PbZn$_{2}$ (Fd$\bar{3}$m) was studied in DFT-LDA, where its ΔH$_{f}$ equals 0.15 eV per atom.
GeO$_{8}$Si$_{3}$ (Fmm2) was studied in DFT (PBE) (remark: doubtful: it includes the strain energy of another functional's geometry), where its ΔH$_{f}$ equals -2.35 eV per atom.
AlIn3AsSb3 (R3m) was studied in PET-OMat-S+D3(BJ) (machine-learned potential), where its ΔH$_{f}$ equals -0.07 eV per atom.
AuPb$_{4}$ (Fd$\bar{3}$m) was studied in MS2, where its ΔH$_{f}$ equals 0.26 eV per atom.